Simulation summary

We ran r2SCAN+rVV10 with HSE06 band edges on a sulfur monovacancy in ordered W0.5Mo0.5S2 [Amm2] (site 4d at 0 0.12 0.33) and found that its zero-phonon line (ZPL) for hole capture at q = -1 is 0.92 eV, its relaxation energy for hole capture in charge state -1 is 0.07 eV, its photoluminescence peak energy for radiative recombination of a valence-band hole with the defect in charge state -1 is 0.85 eV and its emission FWHM at 300 K for hole capture in charge state -1 is 0.14 eV.

When a tellurium-on-cadmium antisite in ordered Cd0.875Zn0.125Te [F-43m] (site 4a at 0 0 0) is calculated with r2SCAN+rVV10 with HSE06 band edges (remark: further charges may be stable), the ZPL (e⁻ capture at q = +1) is 1.04 eV, the Franck-Condon shift d_FC for capture of an electron by a center of charge +1 is 0.32 eV, the mean phonon energy ħω for electron capture at q = +1 is 14 meV, the Huang–Rhys factor (lower bound) for electron capture in the +1 charge state is 22.4, the classical electron capture barrier for charge state +1 is 0.40 eV and the PL band maximum ħω_max for radiative capture of a CBM electron in charge state +1 is 0.72 eV.

We ran r2SCAN with HSE06 band edges on oxygen-site nitrogen in AgBi3O2(PO4)2 [P1] (site 1a at 0.21 0.51 0.73) (remark: further charges may be stable) and found that its ZPL (e⁻ capture at q = 0) is 2.51 eV, its Franck-Condon shift d_FC for capture of an electron by a center of charge 0 is 0.99 eV, its mean phonon energy ħω for electron capture at q = 0 is 55 meV, its classical electron capture barrier for charge state 0 is 0.58 eV, its PL band maximum ħω_max for radiative capture of a CBM electron in charge state 0 is 1.51 eV and its emission FWHM at 300 K for electron capture in charge state 0 is 0.62 eV.

When a phosphorus monovacancy in CdInPSe [R3m] is calculated with r2SCAN+rVV10 with HSE06 band edges (remark: further charges may be stable), the ZPL (e⁻ capture at q = +3) is 0.78 eV, the Franck-Condon shift d_FC for capture of an electron by a center of charge +3 is 0.65 eV, the mean phonon energy ħω for electron capture at q = +3 is 9 meV, the Huang–Rhys factor (lower bound) for electron capture in the +3 charge state is 71.1 and the classical electron capture barrier for charge state +3 is 0.01 eV.